## N2H4 on θ = 0.25 ML O (fcc hollows, 2×2) on Ir(111), intact molecule, surface coverage 0.98 nm^-2
r2SCAN+rVV10 results
shortest bond from adsorbate N to surface Ir: 2.13 Å
shortest hydrogen bond (N-H···O, from the adsorbate's H to the acceptor): 2.08 Å
largest change in N-H bond length on adsorption: 0.009 Å
largest change in N-N bond length on adsorption: 0.005 Å